r2SCAN gives Co2Ga5Ge in Pnnm an average energy of the filled Co d states of -2.49 eV.
r2SCAN gives CeIrSi2 in Cmcm a largest atomic magnetic moment of 0.66 Bohr magnetons, a spontaneous magnetization of 0.00 T, a modulus of the electron spin polarization P(E_F) of 0.0 % and an energy by which FM order is favored over the best competing order of -5 meV per magnetic atom.